Computed values

crystal; case; functional; remark; C_Q(¹¹⁵In) [MHz]
low-density amorphous InGaZnO₄ (4.75 g/cm³); "In atom (bonded to 5 O; to 4 O without the defect; 2.79 Å from the defect) at interstitial H (charge -1; as a hydroxyl; nearest metals Ga at 2.4 Å, Zn at 2.6 Å, In at 2.8 Å, Zn at 3.3 Å and Zn at 3.4 Å)"; LAK on r2SCAN geometries; "such values missed their lab check, which had only other elements; a learned potential made the glass; metals trap two of the electrons, and in HSE06 such forms are almost never as stable as charge +1; includes a lasting rearrangement of the glass"; 299